First-principles data

## Sr3LaTa3O11(O2) [#1]
r2SCAN meta-GGA results
total magnetic moment per atom: 0.0 μB/atom